With HSE06+BSE, we obtain for Ca2HgF6 [Immm] (biaxially strained by +1.2% in the (001) plane) a binding energy of the lowest direct exciton of 1.699 eV and a refractive index at 589 nm with excitons of 1.657.
With PBEsol, we obtain for Ba2AuO2Cl [R-3m] a calculated band gap of 2.24 eV.